DFT results

According to r²SCAN+rVV10, a dicobalt germanide(001) slab [P4/nmm] (11.7 Å film) has a work function φ of 4.60 eV.
At the HSE level, Br substituting for S in a sheet of TaS2 (1 in 24) shows a work function φ of 5.30 eV.
At the DFT-LDA level, a Mo2Ru3Ni(11-20) slab [P-6m2] (4.1 Å film) shows a work function φ of 4.07 eV.
At the r²SCAN+rVV10 level, the (001) surface of Ta2NiSi2 [C2/m] (8.0 Å film) shows a work function φ of 4.17 eV.
According to r²SCAN+D3(BJ)-ATM, a MgY2Sc(110) slab [P4mm] (12.4 Å film) has a work function φ of 3.20 eV.
According to MVS, a Zr2AuB2(110) slab [Cmmm] (12.2 Å film) has a work function φ of 3.35 eV.
According to HSE, the (10-11) surface of Y4RuIr2 [R-3m] (8.1 Å film) has a work function φ of 2.64 eV.
According to r²SCAN+SOC, a HfNbAg(100) slab [P4/nmm] (5.1 Å film) has a work function φ of 3.66 eV.
According to GGA-PBEsol, a HfWSi(100) slab [Pnma] (10.3 Å film) has a work function φ of 3.50 eV.
At the r²SCAN level, a Pt6Ga8Si(10-11) slab [R-3] (11.7 Å film) shows a work function φ of 4.74 eV.
At the GGA-PBEsol level, a WPt5(100) slab [Cmmm] (3.9 Å film) shows a work function φ of 5.54 eV.
At the DFT-LDA level, a Ca2Ir2Ni(100) slab [Immm] (10.8 Å film) shows a work function φ of 3.62 eV.